{"compound": "Fm-3m Na2Se(111) on R-3c TeO3(0001)", "method": "r2SCAN+rVV10 with HSE06 band edges", "valence band discontinuity ΔEv (positive if higher in Na2Se) [eV]": 1.13, "conduction band discontinuity ΔEc (positive if higher in Na2Se) [eV]": 0.935}
{"compound": "Pmc2_1 AlInN2(110) [wurtzite (10-10)]/P-3m1 SrZn2As2(10-11) interface", "method": "r2SCAN+rVV10 with HSE06 band edges", "valence band discontinuity ΔEv (positive if higher in AlInN2) [eV]": -1.88, "conduction band discontinuity ΔEc (positive if higher in AlInN2) [eV]": -0.453}
{"compound": "P6_3/m Ba4Ta2O9(0001) on an I4_1/amd YVO4(110) substrate", "method": "r2SCAN+rVV10", "interface separation energy [J/m2]": 1.20, "d_min (film–substrate) [Å]": 2.21, "interface dipole [eV]": -3.57}
{"compound": "Os(0001)/Ta-terminated ε-Fe2N-structured Ta2N(0001) stack", "method": "r2SCAN+rVV10", "work of interfacial separation per unit area [J/m2]": 6.71, "Wad (capped at 2γ_metal) [J/m2]": 6.71, "Young contact angle θY [°]": 32.7, "interfacial separation [Å]": 2.20}
{"compound": "2L-Ca(OH)2", "method": "r2SCAN+rVV10", "remark": "this method failed a lab check: normal stiffness", "interfacial normal stiffness [GPa/nm]": 118}
{"compound": "Pm-3m LaAlO3(110) on P-4m2 InGaSb2(100) [zincblende (110)]", "method": "r2SCAN+rVV10", "interface separation energy [J/m2]": 0.644, "d_min (film–substrate) [Å]": 1.90, "interface dipole [eV]": -0.274}
{"compound": "Ga4HgSb4Te", "space_group": "R3m", "system": "(11-20) surface", "method": "r2SCAN+rVV10", "ionization energy [eV]": 4.84}
{"compound": "Fm-3m BaO(100) on a F-43m GaAs(100) substrate, coincidence cell 2", "method": "r2SCAN+rVV10", "interface separation energy [J/m2]": 1.19, "d_min (film–substrate) [Å]": 1.91, "interface dipole [eV]": -2.77}